Calculated properties

- VSiC₂ (P3m1): r2SCAN+D3(BJ)+SOC density of states N(E) averaged over approximately EF ± 0.4 eV 0.355 states/eV per atom
- ordered Cd₀.₅Zn₀.₅In₂O₄ (R3m), V_In⁰ defect (6-fold site), 28 atoms per supercell, pure elements as reference: GGA-PBEsol defect formation enthalpy ΔHf 8.4 eV
- Nb₃WMo₂ intermetallic (Imma), (001) face, 6.8 Å thick layer: SG4 (remark: doubtful: it includes the strain energy of another functional's geometry) surface energy σ 3.1 J/m^2
- ordered Sr₀.₇₅Ca₀.₂₅Zn (P4/mmm): r²SCAN lattice constant a 3.845 angstrom, lattice constant c 15.17 angstrom
- ordered In₀.₂₅Al₀.₆₂₅Ga₀.₁₂₅Te₀.₅S₀.₅ (Cm): B3LYP calculated Eg 1.1 eV
- barium magnesium indium germanide Ba₃Mg₃In₂Ge (P6̄2m): PET-MAD-S 1.6 (machine-learned potential) volume per atom 32 A^3/atom
- monoclinic Ga2S3 (Cc), Se substituting for Ga (site 2 of 2), 25% Se: r²SCAN (remark: doubtful) lattice constant a 11.31 angstrom
- NpOI (P4/nmm), Te substituting for I, 1 in 8: TM (remark: doubtful) density of states N(E) averaged over approximately EF ± 0.4 eV 0.887 states/eV per atom, spin polarisation in the vicinity of the Fermi level 66.39 %, net spin magnetic moment per cell 23.12 Bohr magnetons, largest atomic spin magnetic moment 3.784 Bohr magnetons
- Sn2Si5C4Ge3 (P1), neutral C vacancy (site 4 of 4), 28-atom cell, from the pure elements: r²SCAN defect formation enthalpy ΔHf 0.1 eV
- V3Ru (Cmcm), (001) surface, 10.4 Å film: HSE03 WF 4.6 eV
- nickel zinc germanide Ni₆Zn₂Ge, (101̄0) thin film, slab thickness of about 12 Å, indexed in the ordered cell, Ni atoms nearest the surface replaced with Pt: GGA-PBEsol density of states N(E) averaged over approximately EF ± 0.2 eV 0.791 states/eV per atom
- tantalum cobalt iridium germanide Ta₄Co₃IrGe₄ (Pm): GGA-PBEsol density of states N(E) averaged over approximately EF ± 0.4 eV 0.492 states/eV per atom, excess enthalpy over a mechanical mixture of Pnma TaCoGe and Pnma TaIrGe 3.878 meV atom⁻¹
- Hg2Zn3SeTe4 (R3m): HISS calculated lowest direct bandgap 0.791 eV, mh* (harmonic average over directions) 0.222 m₀
- LaPdPb intermetallic (P6̄2m), (101̄0) face, 13.4 Å thick layer: r2SCAN+rVV10 WF 3.0 eV
- rubidium scandium telluride RbScTe₂ (P6₃/mmc), (112̄0) face, 10.6 Å thick layer: HISS+SOC calculated lowest direct bandgap 2.053 eV
- ScTe2 (Immm), (100) surface, 11.7 Å film: HISS calculated Eg 0.0 eV
- Zr₂RuGa₃ intermetallic (P6₃/mmc), (101̄0) face, 4.5 Å thick layer: GGA-PBEsol calculated Eg 0.0 eV
- calcium scandium oxide Ca₂ScO₃, (001) thin film, ~10 Å slab cut parallel to the {110} planes of the cubic parent structure: HSE12s WF 3.4 eV
- monoclinic Nb₆C₅, vanadium on the niobium site (site 1 of 2), 1/18 substitution: HSE density of states N(E) averaged over approximately EF ± 0.4 eV 0.292 states/eV per atom
- TlSe-type In₀.₅Ga₀.₅Te (I4/mcm), vanadium on the gallium site, 1/8 substitution: r2SCAN+rVV10 net spin magnetic moment per cell 1.926 Bohr magnetons, largest atomic spin magnetic moment 2.068 Bohr magnetons
- Sn₄TiS₅Se₅, S_Se⁰ defect (site 5 of 5) in a sheet, 30 atoms per supercell, pure elements as reference: PET-OMat-S (machine-learned potential) defect formation enthalpy ΔHf -0.1 eV
- V₃B₃C (Cmcm), (001) face, 4.4 Å thick layer: r²SCAN WF 4.6 eV
- cubic ReO₃, S_O defect, 1/24 substitution: HSE (remark: doubtful) substitution energy 4.1 eV
- AlIn₂As₂Sb (Cm): HSE lattice constant a 14.31 angstrom, unit cell dimension b 4.312 angstrom, lattice constant c 6.101 angstrom, mass per unit volume 5.137 g/cm^3, average nearest-neighbor distance ⟨dNN⟩ 2.566 angstrom, lattice angle β of the conventional cell 114.9 deg